[HSE06 hybrid DFT] monoclinic HfO₂ (P2₁/c), complex formed by H at an interstitial site and N at an interstitial site, net spin moment: 0 μB for charge +2, 1 μB for charge +1, metastable defect configuration for charge +2 (remark: one charge is never the lowest (negative U)): (+/2+) CTL above the VBM = 1.94 eV, (+/2+) CTL below the CBM = 3.78 eV